DFT results

When In2Te3 (indium(III) telluride) (space group P3m1) is calculated with DFT-LDA, the electronic density of states near the Fermi level (within about 0.2 eV) is 0.387 states/eV per atom. When Y4Sb3S (space group Pmm2) (fixed Y4Sb3Se cell) is calculated with r2SCAN meta-GGA, the electronic density of states near the Fermi level (within about 0.2 eV) is 0.344 states/eV per atom. When tetragonal tungsten monoboride (uniaxially strained by +4.5% along [100]) is calculated with AM05, the electronic density of states near the Fermi level (within about 0.2 eV) is 0.309 states/eV per atom, the strain energy is 24.96 meV per atom and the uniaxial tensile stress (negative in compression) is 17.05 GPa. When intermetallic W2Cu (space group P6_3/mmc) (fixed V2Cu cell) is calculated with DFT (PBEsol), the electronic density of states near the Fermi level (within about 0.2 eV) is 0.483 states/eV per atom. We ran HSE06 hybrid DFT on the magnesium lanthanum germanide Mg3La4Ge (space group P4/mmm) (under biaxial strain of +0.5% in the (110) plane) and found that its electronic density of states near the Fermi level (within about 0.2 eV) is 0.657 states/eV per atom. When intermetallic WRu2Co (space group Pmm2) is calculated with HSE06 hybrid DFT, the electronic density of states near the Fermi level (within about 0.2 eV) is 0.461 states/eV per atom. We ran r2SCAN meta-GGA on Sn4SSeTe2 (space group P4/mmm) (on the lattice of Ge4SSeTe2) and found that its electronic density of states near the Fermi level (within about 0.2 eV) is 0.125 states/eV per atom. When intermetallic ZnTa4In5 (space group P4/mmm) is calculated with DFT-LDA, the electronic density of states near the Fermi level (within about 0.2 eV) is 0.561 states/eV per atom.